Computed values

- Cs2AgAuSe2 (P-6m2): LDA+SOC enthalpy of formation -0.68 eV atom⁻¹
- tungsten diboride (R3̄m): DFT-LDA enthalpy of formation -0.38 eV atom⁻¹
- VTaB₄ (Pmma): AM05 (remark: doubtful: it includes the strain energy of another functional's geometry) enthalpy of formation -0.74 eV atom⁻¹
- Au₂Cu₂AgNi₃ (R3m): MACE-MPA-0 (machine-learned potential) enthalpy of formation 0.12 eV atom⁻¹
- In3Al2P4As (R3m): GGA-PBEsol enthalpy of formation -0.31 eV atom⁻¹
- ordered Cd₀.₈Mg₀.₂S (I4̄m2): GGA-PBEsol enthalpy of formation -0.78 eV atom⁻¹
- AlRh₂Ti (Fm3̄m): HSE enthalpy of formation -1.23 eV atom⁻¹
- ordered K₀.₅Li₀.₅NbSe₃ (R3): GGA-PBEsol enthalpy of formation -0.85 eV atom⁻¹
- Ga₃Sc₂ (Immm): GGA-PBEsol enthalpy of formation -0.55 eV atom⁻¹
- PbCd2ZnSe4 (Cm): rSCAN (remark: doubtful: it includes the strain energy of another functional's geometry) enthalpy of formation -0.65 eV atom⁻¹
- ordered In₀.₅Al₀.₅P₀.₅Sb₀.₅ (Pmmm): WC (remark: doubtful: it includes the strain energy of another functional's geometry) enthalpy of formation 0.26 eV atom⁻¹
- Al₃Cr₄Hf (P4/mmm): r²SCAN enthalpy of formation -0.07 eV atom⁻¹
- Ga₂Al₂Ca₂Ba (R3̄m): PET-OMat-S (machine-learned potential) enthalpy of formation -0.31 eV atom⁻¹
- MgTi₆S₂ (P6̄2m): DFT-LDA (remark: doubtful: it includes the strain energy of another functional's geometry) enthalpy of formation -0.58 eV atom⁻¹
- CoPt4 (I4/mmm), spins ferromagnetic: RPA@PBEsol (remark: doubtful: it includes the strain energy of another functional's geometry) enthalpy of formation -0.09 eV atom⁻¹
- Pt₃CaB (P4mm): SCAN (remark: doubtful: it includes the strain energy of another functional's geometry) enthalpy of formation -0.83 eV atom⁻¹
- Zr₆HfSc (P6̄m2): BEEF-vdW enthalpy of formation -0.02 eV atom⁻¹
- NaTe₃ (C2/m): GGA-PBEsol enthalpy of formation -0.30 eV atom⁻¹ [measured: NaTe3 (P-3c1): formation enthalpy = -210.6 kJ/mol]
- TaHf₅ (P6̄2m): r2SCAN+rVV10 enthalpy of formation 0.09 eV atom⁻¹
- Zn₃NiGd₂ (Pmm2): GGA-PBEsol enthalpy of formation -0.37 eV atom⁻¹
- ZnPbSn4N2 (P-6m2): HSE (remark: doubtful: it includes the strain energy of another functional's geometry) enthalpy of formation 0.45 eV atom⁻¹
- Bi₄CuPd₃Sr₂ (P4̄m2): r2SCAN+SOC (remark: doubtful: it includes the strain energy of another functional's geometry) enthalpy of formation -0.51 eV atom⁻¹
- Pt₅La₂Si₂ (P4/mmm): TM enthalpy of formation -1.00 eV atom⁻¹
- HfNi6Ge6 (P6/mmm): DFT-LDA (remark: doubtful: it includes the strain energy of another functional's geometry) enthalpy of formation -0.43 eV atom⁻¹